Crystal & Space group & System & Functional & Remark & Hole mass (harmonic mean over directions) [m_e] \\
\hline
cubic rubidium silicofluoride & No. 225 & [001] axis strained uniaxially by +0.5% & GGA-PBEsol & doubtful & 8.070 \\
tetragonal NaLiAsPN$_{4}$ & No. 82 & - & LDA & doubtful & 1.366 \\